Computed values

Task: estimate the GGA-PBEsol result for the solute Sb on the (110) surface of Mo (space group Im-3m) (unreconstructed, with the step along [1-11], on the vicinal (5 4 -1) surface with terraces 11.5 Å wide, one Sb per 8.1 Å of step, with Sb attached to the step as an adatom).
Answer: height above the unrelaxed step edge 0.02 Å, offset from the unrelaxed step edge towards the lower terrace 2.54 Å and shortest Sb-Mo distance 2.77 Å

Q: What does r²SCAN+rVV10 give for the etch step *Hf + *OH + HF(g) + NH3(g) → *Hf-F + H2O(g) + NH3(g) (HF turning OH into H2O, with NH3 as the proton's relay) on amorphous HfO2 surface with 6.7 OH nm⁻² (cell area 1.19 nm²) (remark: not checked against measurements; one patch of a glass that a learned potential made; the product is barely a minimum)?
A: The reaction energy (from the separated reactants to the adsorbed products, before desorption) is -1.63 eV.

Task: estimate the PBEsol on HSE06 geometries result for the Li_{Ga}-H_{i} associate in β-gallia (space group C2/m) (charge +1, spin 1, on the Ga site with 4 O at a mean 1.84 Å, about Cs symmetry).
Answer: net spin on all the Ga atoms -0.03 electrons, net spin on all the H atoms 0.00 electrons, net spin on all the Li atoms -0.01 electrons and net spin on all the O atoms 2.04 electrons

Q: What does HSE06 (relaxed in HSE06) give for amorphous indium zinc oxide (1:5 In:Zn) with one O replaced by F (O site, d(O–Zn) = 1.93, 1.99, 2.04, 2.07 Å in the pristine structure) (remark: a learned potential made the glass; not checked against measurements; one site in one model; one of its charges may have a lower form; in a larger cell the conduction band may take its electrons)?
A: The transition level below conduction band (+1/-1) is -1.43 eV.

Q: What does ωB97X-D3(BJ) give for gaseous WH4Cl2?
A: The dipole moment is 0.42 D.

Task: estimate the transition-state theory on rev-vdW-DF2//r²SCAN+rVV10 result for the reaction O-H* + SiH3Cl → O-SiH3* + HCl (first ligand exchange) on a-SiO2 at a surface coverage of 4.1 OH/nm² (simulation cell of area 1.45 nm²) (remark: r2SCAN+rVV10 missed its lab check on barriers; one patch of a glass that a learned potential made).
Answer: log10 of the rate constant of crossing the barrier in s⁻¹ (from the adsorbed state, 300 °C) 2.3 and log10 of the rate constant of crossing the barrier in s⁻¹ (from the adsorbed state, 400 °C) 3.6

Task: estimate the ωB97M-V//ωB97X-D3(BJ) result for gaseous Fe(cod)⁻ (anion of: (1,5-cyclooctadiene)iron) (remark: a ground state's spin is unsure; spin-contaminated; more diffuse functions might bind the anion more).
Answer: ground-state spin multiplicity 4

Q: What does PBEsol ΔSCF on r²SCAN+rVV10 geometries give for an O atom (bonded to C and Al; accepting 2 H bonds from O) of intact adsorbed AlMe2(OiPr) on (0001) surface of 4H-SiC with every top-layer Si atom terminated by a single OH (at a coverage of 1.02/nm²) (remark: not checked against measurements; an idealized termination)?
A: The core-level O 1s binding-energy shift (relative to O bonded to C and Al in gaseous AlMe2(OiPr)) is -0.64 eV.